First-principles data

compound, space group, system, theory, remark, result
H interstitial in 2:2:1 (In:Ga:Zn) amorphous In-Ga-Zn oxide, -, 168-atom sample no. 5, r2SCAN + transition-state theory, "a learned potential made the glass; the activation energy is too high, to judge by measurements", "log₁₀(D₀ / cm² s⁻¹) for charge state +1, 100–400 °C -1.3"
acid dissociation [Sn(NO₃)(H₂O)₃]⁺(aq) ⇌ [Sn(NO₃)(OH)(H₂O)](aq) + H₂O + H⁺(aq), -, "ligand, in any protonation state: nitrate", r2SCAN-D4/SMD//B3LYP-D4 with 12 explicit outer waters, the same calculation in ωB97M-V/SMD missed its lab check; the method's mean absolute error on like measurements is 2.6 log units; a species may have a lower form, negative base-10 logarithm of the acid dissociation constant at 25 °C 1.4
amorphous indium gallium zinc oxide with an atomic ratio of In:Ga:Zn = 2:1:3, -, "Zn atom (bonded to 5 O at 1.94 to 2.16 Å), defect-free, quenched sample 6", HSE06 on r2SCAN geometries, such values missed their lab check; a learned potential made the glass, ⁶⁷Zn quadrupolar coupling constant C_Q -15.1 MHz
H_i in the interfacial region of GeO₂ on Ge(001), -, "0.3 Å into the amorphous GeO2 from interface 2, bonded to 1 O at charge +1, bonded to 1 Ge at charge -1, Fermi level at the VBM of Ge, against H2 molecules", HSE06, one site in one model; its rebonding leaves an atom further out short of a bond; not checked against measurements, "ΔEf, charge state 0 1.18 eV; ΔEf, charge state -1 1.54 eV"
[Pd(C₂H₆NO)(H₂O)₂]⁺(aq), -, "square planar, singlet, ligand bound by 1 alcohol O and 1 amine N; ligand, in any protonation state: ethanolamine", B3LYP-D4/C-PCM with no outer waters, -, "d(Pd–O, ligand alcohol) 1.965 Å; Pd–N(amine) bond length 2.026 Å; length of the Pd–O(aqua) bond 2.116 Å"
hydrogen-terminated silicon (110) with one hydrogen atom on every surface atom, -, "band of the rock of CH3 bonded to Si (the 3rd highest in wavenumber of 3 such; one mode per cell) at the reacting site after the step Si-H* + SiMe3(NMe2) → Si-SiMe3* + HNMe2, 1.3 nm² cell", r2SCAN+rVV10, not checked against measurements; the product may have lower forms, IR intensity per cell with the field normal to the surface 0.0 km/mol
MoP, P-6m2, "Si migration by the vacancy mechanism, on P's site, paired with a vacancy of P", optB86b-vdW on r2SCAN geometries, not checked against measurements, solute–vacancy binding energy (positive = attractive) -0.02 eV
amorphous InGaZnO4 of low density (5.24 g/cm³), -, "In atom (with a share of the trapped electrons; neighbours O at 2.10, 2.25, 2.26 and 2.30 Å; nearest metal In at 2.74 Å; 1.98 Å from the defect) at an O vacancy with one H 3.9 Å away (charge -1; as H on metal; the missing O was bonded to 2 In and 1 Ga; the metals nearest to the vacant site are In at 1.6 Å, In at 2.0 Å, In at 2.9 Å, In at 3.5 Å and Ga at 3.5 Å)", r2SCAN ΔSCF, "not checked against measurements; a learned potential made the glass; metals trap two of the electrons, and in HSE06 such forms are almost never as stable as charge +1; without the cell's charged background, about 0.2 eV higher per unit of positive charge", "In 3d chemical shift in binding energy, referenced to the average of all In sites in the defect-free film -0.09 eV"
amorphous indium gallium zinc oxide with an atomic ratio of In:Ga:Zn = 2:3:1, -, "O atom (bonded to 2 In, 1 Ga and 1 Zn; 2.88 Å from the defect) at interstitial H (charge -1; as a hydroxyl; nearest metals Zn at 2.2 Å, In at 2.4 Å, In at 2.6 Å, In at 2.8 Å and Ga at 3.3 Å)", r²SCAN, "not checked against measurements; a learned potential made the glass; metals trap two of the electrons, and in HSE06 such forms are almost never as stable as charge +1; without the cell's charged background, about 0.2 eV higher per unit of positive charge; with the core hole its sign may differ", "O 1s XPS binding energy shift (initial-state approximation) referenced to the mean of all O sites in the defect-free film -0.09 eV; initial-state contribution to the O 1s binding energy shift, referenced to the same atom with no defect present 0.01 eV"
amorphous In-Ga-Zn oxide (In:Ga:Zn = 3:1:1), -, "O atom (bonded to 2 In, 1 Ga and 1 Zn; to 1 In, 1 Ga and 1 Zn without the defect; 2.91 Å from the defect) at an O vacancy (charge 0; the missing O was bonded to 2 In and 2 Zn; nearest metals In at 1.6 Å, In at 1.8 Å, Zn at 2.3 Å, Zn at 2.5 Å and Zn at 3.2 Å)", r²SCAN, not checked against measurements; a learned potential made the glass; includes a lasting rearrangement of the glass; with the core hole its sign may differ, "O 1s XPS binding energy shift (initial-state approximation) referenced to the mean of all O sites in the defect-free film -0.40 eV; initial-state contribution to the O 1s binding energy shift, referenced to the same atom with no defect present 0.12 eV"
fluorine diffusion along the CSL heterointerface of Ir(111) and O-terminated low-quartz SiO₂(0001), -, "matched at 13:4 surface cells, rotated by 13.9°, SiO2 strained by -0.4% and -0.4%", PBEsol, "the same calculation in r2SCAN missed its lab check; an idealized interface; metastable, as the host can rebuild around the defect; some host atoms leave their sites in the lowest form; the defect probably lies lower away from the interface", interstitial F Em ∥ [1̄01] 1.35 eV; interstitial F Em ∥ [12̄1] 1.35 eV
amorphous In-Ga-Zn oxide (In:Ga:Zn = 3:1:2), -, "O atom (bonded to 3 In and 1 Zn; 3.11 Å from the defect) at an O vacancy with one H 4.0 Å away (charge -1; as H on metal; the missing O was bonded to 2 In and 2 Zn; the metals nearest to the vacant site are In at 1.3 Å, In at 1.7 Å, In at 2.8 Å, Zn at 3.8 Å and Ga at 3.8 Å)", LAK on r2SCAN geometries, "such values missed their lab check; a learned potential made the glass; metals trap two of the electrons, and in HSE06 such forms are almost never as stable as charge +1; the sign means little, as η is near 1", electric quadrupole coupling constant C_Q of the O-17 nucleus 1.71 MHz
Σ3 (112)[11̄0] symmetric tilt CSL boundary in CsCl-type RhAl with Rh substituted by Mg, -, "most stable site, one solute atom per 0.87 nm²", r²SCAN, -, distance between the magnesium solute and its closest rhodium neighbor 2.54 Å; distance between the magnesium solute and its closest aluminum neighbor 2.66 Å; net Bader charge of the Mg solute 1.58 e; Voronoi volume VV of solute Mg 14.8 Å3
Ir (iridium), "Fm3̄m, cubic", "tungsten as a solute on the (111) face, unreconstructed, with the B step (close-packed, with a triangular microfacet), on the vicinal (332) surface with terraces 12.5 Å wide, one W per 8.1 Å of step, with W attached to the step as an adatom", PBEsol, -, Δz above the unrelaxed step-edge atoms -0.17 Å; Δx from the unrelaxed step edge (+x towards the lower terrace) 2.13 Å; shortest W-Ir interatomic distance 2.47 Å
a 3-atom Fe cluster on monolayer MoSe2, -, "lowest form found, unreacted with the surface", r2SCAN+rVV10, this method missed its lab check; rests on an intact structure that is metastable against reacting with the surface, "energy gain per atom on clustering of isolated adatoms (positive if clustering is favourable) 0.55 eV; energy cost of splitting off one atom as an isolated adatom 1.31 eV; energy per metal atom referenced to the bulk phase of the metal 2.67 eV; E_bind per atom, free-atom reference (positive = stable) 2.21 eV"
zircon-type hafnium(IV) silicate, -, "Ta_Si defect, in the growth that favours it most, with chemical potentials relative to the elements of -0.46 eV for Ta and -1.02 eV for Si", r2SCAN with HSE06 band edges, an unsure finite-size correction; not converged with the cell's size; not checked against measurements, "defect formation energy ΔHD,q (q = -5, EF = EV) 35.19 eV"